DFT results

cadmium diarsenide (space group I4_122) by OFR2 → formation energy -0.1 eV per atom [measured: formation enthalpy = -17.5 kJ/mol (tetragonal, 298 K)]
Y2NiRh (space group Pmma), 1 + 1 superlattice by DFT-HSE06 → computed band gap 0.0 eV
ZrPt2Ga (space group P6_3/mmc) by DFT-HSE06 → computed band gap 0.0 eV
Fe6AlCd (space group Pm-3), 1 + 1 superlattice by DFT-r2SCAN → net magnetic moment 1.9 μB per atom